Q: What does WC give for an atomically thin sheet of ordered GaSe0.5S0.5 (remark: doubtful)?
A: The VBM depth below vacuum is 5.96 eV.

Q: What does PBE give for NbTi3O8 in C222 (+1.5% shear strain between [100] and [010])?
A: The theoretical energy band gap is 0.00 eV.

Q: What does PET-OMAD-S (machine-learned potential) give for ordered Na0.5Li0.5S in P63/mmc, No. 194 ((0001) biaxial strain, ε = +1.5%)?
A: The energy relative to the unstrained structure is 1.845 meV/atom and the average in-plane normal stress (+ tensile, − compressive) is 1.017 GPa.

Task: estimate the PBEsol result for Cd5ZnP2BiAs in Amm2, No. 38 ((001) biaxial strain, ε = +3%).
Answer: mean density of states in a window of roughly ±0.2 eV centred on E_F 0.125 states/eV per atom, energy relative to the unstrained structure 7.751 meV/atom and average in-plane normal stress (+ tensile, − compressive) 1.753 GPa